monoclinic Y3MgCa2Te3Se3 (Cm) by LDA (remark: doubtful: it includes the strain energy of another functional's geometry) => formation energy referenced to the R3m phases of CaYTeSe and MgYTeSe 8.396 meV/atom